{"formula": "SnGeSe2", "case": "isolated sheet, uniaxial strain ε_yy = +1.6%, y in-plane and ⊥ shortest lattice vector", "xc": "DFT (PBEsol)", "remark": "doubtful", "conduction band minimum below the vacuum level [eV]": 3.44}
{"formula": "TiVSi4", "sg": "#22", "case": "(100) in-plane biaxial strain of -2%", "xc": "DFT (PBEsol)", "average volume per atom [Å³ per atom]": 12.7}